Calculated properties

With DFT-LDA, we obtain for a sheet of HfZr2Se6 (space group P-31m) (1 layer) a cleavage energy E_cl of 0.27 J/m^2. With DFT (PBEsol), we obtain for the (100) surface plane of TaAsP (space group C2/m) (4.0 Å thick film) a surface energy γ of 1.34 J/m^2. With DFT-LDA, we obtain for AlGaNP (space group Pmn21) a mean atomic volume of 14.8 Å³/atom. Calculations on CuAg3O2 (space group R-3m) with optB88-vdW yield a highest phonon frequency at q = 0 for the cell used in the calculation of 613.6 cm^-1 and a mixing enthalpy with respect to Pn-3m Cu2O and Pn-3m Ag2O of -16.09 meV/atom. With DFT-LDA, we obtain for a P_As center in wurtzite aluminum arsenide (space group P63mc) (on 1 of 24 sublattice sites) (remark: doubtful: it includes the strain energy of another functional's geometry) an energy of substitution of -0.23 eV. Calculations on a neutral Ge vacancy (site 1 of 2) in SnGe2Te3 (space group Cm) (24-atom cell, from the pure elements) with DFT (PBE) yield an E_f of 0.49 eV. With PET-MAD-S 1.6 (machine-learned potential), we obtain for InGa2Al3P6 (space group P31m) a formation energy of -0.59 eV atom⁻¹. With DFT (PBE), we obtain for the (10-10) surface plane of MgZn5O6 (space group P31m) (9.9 Å thick film) an electron affinity of 4.68 eV. With DFT (PBEsol), we obtain for the (110) surface plane of L10 NiPt (9.5 Å thick film) a surface energy γ of 2.46 J/m^2. With TPSS, we obtain for a W_Hf center in HfTa2NbN4 (space group P-6m2) (on 1 of 4 sublattice sites) a DOS near E_F (about ±0.4 eV) of 0.239 states/eV per atom. Calculations on Mo2As2O (space group R-3m) with r2SCAN meta-GGA yield a DOS near E_F (about ±0.2 eV) of 0.634 states/eV per atom. Calculations on the (001) surface plane of ZnSn2O5 (space group Cmcm) (15.4 Å thick film) with DFT (PBEsol) yield an electron affinity of 5.74 eV. Measurements on Al0.5In0.5N (alloy, wurtzite, P63mc) find an optical gap of 2.56 eV (film, sputtered on sapphire, degenerate n-type 10^20-10^21 cm-3, Burstein-Moss shifted). With HSE06 hybrid DFT, we obtain for a neutral H interstitial in InAlN2 (space group P3m1) (36-atom cell) a calculated width of the largest electronic gap close to E_F of 0.706 eV and a calculated highest occupied to lowest unoccupied eigenvalue gap of 0.000 eV. Calculations on the (110) surface plane of Fe3Co2Ni (space group P4/mmm) (4.1 Å thick film) with DFT (PBE) yield a net magnetic moment μ of 2.14 μB/atom. With DFT (PBEsol), we obtain for the (11-20) surface plane of Al2B3As5 (space group R3m) (3.6 Å thick film) an ionization energy of 5.52 eV. With PET-OMat-S (machine-learned potential), we obtain for Ta2NbN3 (space group P-62c) a modulus of rigidity (Hill average) of 175.1 GPa, an isotropic Young's modulus in the Voigt–Reuss–Hill (VRH) scheme of 440.3 GPa, a stiffness matrix element C11 of 507.1 GPa, a stiffness matrix element C12 of 217.1 GPa, a stiffness matrix element C13 of 163.9 GPa and a stiffness matrix element C33 of 623.0 GPa.